DFT results

Formula	Symmetry	Theory	Volume [Å³/atom]
CaAl2B2O7	R32, No. 155	PBEsol	13.1
HfZr2Se5S	Cm, No. 8	rVV10	25.5